Simulation summary

Formula; Case; Method; Remark; Energy of the transition state with respect to the neutral dangling bond plus free H2O [eV]
three-coordinated Si defect (2 × Si, 1 × O neighbors) near the interface of Si(001) with a SiO2/HfO2 stack, SiO2 next to the Si; 0.6 Å into the Si from interface 1, the upper (001) face of Si against SiO2, total charge 0, reaction: Si• + H2O → Si-OH + H; LC-ωPBE; "one path at one site in one model; the released atom ends up bonded, not free; an end point may not be fully relaxed; not checked against measurements"; 0.84